At the MACE-MPA-0 (machine-learned potential) level, trigonal InGaN2 in P3m1 (-4.5% uniaxial strain along [1-100], other dimensions held) (remark: without LO-TO splitting) shows a highest-frequency Γ mode without LO–TO splitting of 667 cm-1. According to LDA, tetragonal Sr2SnZrS2O4 in I4/m has an average volume per atom of 16.3 Å³ per atom.